| compound | system | theory | remark | isotropic hyperfine coupling constant of ¹⁷⁷Hf [MHz] | dipolar ¹⁷⁷Hf hyperfine coupling constant T (A∥ = a_iso + 2T) [MHz] |
|---|---|---|---|---|---|
| monoclinic hafnium oxide | La_Hf center, charge 0, spin 1/2, about C1 symmetry, nucleus: Hf with 7 O at 2.03 to 2.22 Å, 3.12 Å from the atom with the most spin | DD-PBE0 on HSE06 geometries | the isotropic part lacks core polarization | -7.14 | -0.30 |